Computed values

tetragonal MoFr2OCl5(100) (I4mm) (t_film = 10.9 Å) was studied in HSEsol, where its electron affinity (EA) equals 4.22 eV.

Within HSEsol, the (001) surface of Au6Cu5 (Immm) (17.8 Å film) is found to have an electron work function of 4.96 eV.

The (100) surface of TiMn2Ga3 (Cmmm) (5.7 Å film) was studied in r2SCAN (remark: doubtful), where its specific surface energy equals 1.36 J/m2.

Zr8Ga4B3C (R-3m) was studied in r²SCAN+SOC (remark: doubtful: it includes the strain energy of another functional's geometry), where its ΔEf equals -0.62 eV atom⁻¹.